Calculated properties

When KI(100) [Fm$\bar{3}$m] covered by InNbO$_4$(010) [P2/c] is calculated with r2SCAN+rVV10, the work of separation is 0.699 J/m², the shortest distance across is 2.77 Å and the interface dipole is 1.29 eV.
We ran r2SCAN+rVV10 on TiRu(110) [Pm$\bar{3}$m] covered by LaZn$_5$(10$\bar{1}$0) [P6/mmm], coincidence cell 3 and found that its work of separation is 3.21 J/m², its shortest distance across is 2.54 Å and its contact potential is -0.382 eV.
We ran r2SCAN+rVV10 on ZrSiO$_4$(110) [I4$_1$/amd] covered by Ta$_2$C(01$\bar{1}$1) [P$\bar{3}$m1] (remark: this method failed a lab check: work of separation) and found that its work of separation is 1.50 J/m².
When MgF$_2$(100) [P4$_2$/mnm] covered by BeTe(100) [F$\bar{4}$3m] is calculated with r2SCAN+rVV10, the work of separation is 0.445 J/m², the shortest distance across is 1.56 Å and the interface dipole is 0.946 eV.
We ran r2SCAN+rVV10 on Fm-3m MgO(100) on Cmcm SnSe(010) and found that its work of separation is 0.507 J/m², its shortest distance across is 3.06 Å and its interface dipole is 0.157 eV.
When ZrB$_2$(11$\bar{2}$0) [P6/mmm] covered by Sn(101) [I4$_1$/amd], coincidence cell 4 is calculated with r2SCAN+rVV10, the work of separation is 2.52 J/m², the shortest distance across is 2.43 Å and the contact potential is -0.0710 eV.
We ran r2SCAN+rVV10 on HfMo$_2$(111) [Fd$\bar{3}$m] covered by Na(110) [Im$\bar{3}$m] and found that its work of separation is 1.56 J/m², its shortest distance across is 3.02 Å and its contact potential is -1.82 eV.
We ran r2SCAN+rVV10 on SrSiO$_3$(100) [C2/c] covered by Pd$_7$Se$_4$(010) [P2$_1$2$_1$2], coincidence cell 2 (remark: this method failed a lab check: work of separation) and found that its work of separation is 0.941 J/m².
When LaScO$_3$(001) [Pnma] covered by Nb$_3$B$_4$(001) [Immm] is calculated with r2SCAN+rVV10 (remark: this method failed a lab check: work of separation), the work of separation is 2.45 J/m².
We ran r2SCAN+rVV10 on FeP$_2$(001) [Pnnm] covered by Ba$_5$Ta$_4$O$_{15}$(0001) [P$\bar{3}$m1] and found that its work of separation is 0.977 J/m², its shortest distance across is 1.97 Å and its interface dipole is -2.84 eV.
When ThRh$_3$(111) [Pm$\bar{3}$m] covered by HfTe$_2$(0001) [P$\bar{3}$m1] is calculated with r2SCAN+rVV10, the work of separation is 1.46 J/m², the shortest distance across is 2.67 Å and the contact potential is 0.839 eV.
When HfZrO$_4$(10$\bar{2}$) [P2$_1$] [ferroelectric hafnia (210)] covered by TiAl(101) [P4/mmm] is calculated with r2SCAN+rVV10 (remark: this method failed a lab check: work of separation), the work of separation is 1.85 J/m².
When Bi$_2$In$_4$S$_9$(001) [P2$_1$/m] covered by InGaSb$_2$(100) [P$\bar{4}$m2] [zincblende (110)] is calculated with r2SCAN+rVV10, the work of separation is 0.589 J/m², the shortest distance across is 2.30 Å and the interface dipole is -0.473 eV.
We ran r2SCAN+rVV10 on MoSe$_2$(0001) [P6$_3$/mmc] covered by BeSe(110) [F$\bar{4}$3m] and found that its work of separation is 0.233 J/m², its shortest distance across is 3.56 Å and its interface dipole is -0.0706 eV.
We ran r2SCAN+rVV10 on SrTiO$_3$(100) [Pm$\bar{3}$m] covered by Ba$_3$Nb$_2$O$_8$(01$\bar{1}$2) [R$\bar{3}$m] and found that its work of separation is 1.26 J/m², its shortest distance across is 1.91 Å and its interface dipole is -0.814 eV.
When P63/mmc Re(10-10) on Pnma FeB(001) is calculated with r2SCAN+rVV10, the work of separation is 4.67 J/m², the shortest distance across is 2.09 Å and the contact potential is 0.117 eV.
We ran r2SCAN+rVV10 on LaS(100) [Fm$\bar{3}$m] covered by MoSi$_2$(001) [I4/mmm] and found that its work of separation is 1.74 J/m², its shortest distance across is 2.89 Å and its contact potential is 2.62 eV.
When W(110) on MgAl2O4(001) (spinel structure) is calculated with r2SCAN+rVV10 (remark: this method failed a lab check: a work of adhesion's change between two substrates), the work of separation is 1.02 J/m², the work of adhesion (at most twice the metal's surface energy) is 1.02 J/m² and the contact angle is 138 degrees.
When CsPbBr$_3$(100) [Pm$\bar{3}$m] covered by TiN(100) [Fm$\bar{3}$m] is calculated with r2SCAN+rVV10 (remark: this method failed a lab check: work of separation), the work of separation is 0.640 J/m².
When BaMgF$_4$(010) [Cmc2$_1$] covered by Ag(110) [Fm$\bar{3}$m] is calculated with r2SCAN+rVV10 (remark: this method failed a lab check: work of separation), the work of separation is 0.506 J/m².
When V$_2$GaC(10$\bar{1}$0) [P6$_3$/mmc] covered by Sn(100) [I4$_1$/amd] is calculated with r2SCAN+rVV10, the work of separation is 1.46 J/m², the shortest distance across is 2.34 Å and the contact potential is -0.310 eV.
When Fm-3m Cu(100) on F-43m ZnSe(100) is calculated with r2SCAN+rVV10 (remark: this method failed a lab check: work of separation), the work of separation is 1.63 J/m².
We ran r2SCAN+rVV10 on Co(100) [Fm$\bar{3}$m] covered by NdZn(100) [Pm$\bar{3}$m], coincidence cell 4 and found that its work of separation is 3.48 J/m², its shortest distance across is 2.45 Å and its contact potential is -0.411 eV.
When FePt(001) [P4/mmm] covered by Mo$_3$B$_2$(100) [P4/mbm] is calculated with r2SCAN+rVV10, the work of separation is 5.29 J/m², the shortest distance across is 2.11 Å and the contact potential is -0.638 eV.
When MgF$_2$(100) [P4$_2$/mnm] covered by CdZnTe$_2$(112) [P$\bar{4}$m2] [zincblende (110)], coincidence cell 3 is calculated with r2SCAN+rVV10, the work of separation is 0.370 J/m², the shortest distance across is 2.25 Å and the interface dipole is -0.371 eV.
We ran r2SCAN+rVV10 on SrCaGe(001) [Pnma] covered by Al$_2$O$_3$(0001) [R$\bar{3}$c] and found that its work of separation is 2.01 J/m², its shortest distance across is 2.37 Å and its interface dipole is -1.04 eV.
We ran r2SCAN+rVV10 on Pm-3m PbTiO3(100) on R-3m TlBiS2(01-12) and found that its work of separation is 0.864 J/m², its shortest distance across is 2.47 Å and its interface dipole is -0.538 eV.
When Fm-3m Au(100) on F-43m ScPtSb(100) is calculated with r2SCAN+rVV10 (remark: this method failed a lab check: work of separation), the work of separation is 2.16 J/m².
We ran r2SCAN+rVV10 on PoO$_2$(110) [Fm$\bar{3}$m] covered by LiZnP(110) [F$\bar{4}$3m] and found that its work of separation is 1.52 J/m², its shortest distance across is 1.85 Å and its interface dipole is 0.665 eV.
When GaN(0001)B [P6$_3$mc] covered by Al$_4$C$_3$(0001) [R$\bar{3}$m], coincidence cell 3 is calculated with r2SCAN+rVV10, the work of separation is 3.10 J/m², the shortest distance across is 1.93 Å and the interface dipole is -2.55 eV.
We ran r2SCAN+rVV10 on Mo$_5$Ge$_3$(110) [I4/mcm] covered by In(110) [I4/mmm] and found that its work of separation is 2.33 J/m², its shortest distance across is 2.80 Å and its contact potential is -0.351 eV.
When YH$_2$(110) [Fm$\bar{3}$m] covered by DyH$_2$(110) [Fm$\bar{3}$m], coincidence cell 3 is calculated with r2SCAN+rVV10, the work of separation is 2.80 J/m², the shortest distance across is 2.24 Å and the contact potential is 0.0470 eV.